Computed values

CH4 adsorbed on bare anatase TiO2(101), coverage 0.86 per nm², intact / r2SCAN+rVV10 / shortest bond length between an H atom of the adsorbate and an Ti atom of the surface: 2.60 Å / largest C-H bond length change, adsorbed minus free molecule: 0.004 Å
atomic H adsorbed on bare C54-TiSi2(001), coverage 0.64 per nm² / optB88-vdW (remark: the thin slab distorts; the surface is metastable, as it has a lower form) / shortest bond length between an H atom of the adsorbate and an Ti atom of the surface: 2.00 Å